At the AM05 level, hexagonal indium monophosphide (InP) in P-6m2 (remark: doubtful: it includes the strain energy of another functional's geometry) shows an energy relative to zinc blende of 370.9 meV atom⁻¹.

According to PET-MAD-S 1.6 (machine-learned potential), rock-salt gallium monophosphide in Fm-3m has an energy relative to zinc blende of 493.8 meV atom⁻¹.

At the SevenNet-l3i5 (machine-learned potential) level, NaCl-type zinc monoselenide shows an energy relative to zinc blende of 309.3 meV atom⁻¹.

At the r2SCAN+rVV10 level, hexagonal cadmium(II) sulfide (CdS) in P-6m2 (remark: doubtful: it includes the strain energy of another functional's geometry) shows an energy relative to zinc blende of 266.4 meV atom⁻¹.

At the PET-MAD-S 1.6 (machine-learned potential) level, wurtzite zinc telluride in P6₃mc shows an energy relative to zinc blende of 7.39 meV atom⁻¹.

At the r2SCAN level, wurtzite boron monophosphide (remark: doubtful: it includes the strain energy of another functional's geometry) shows an energy relative to zinc blende of 13.58 meV atom⁻¹.

At the PBEsol+D3 level, ZnO in P63/mmc shows an energy relative to zinc blende of 284.4 meV atom⁻¹.

At the revPBE level, wurtzite indium monoarsenide shows an energy relative to zinc blende of 9.01 meV atom⁻¹.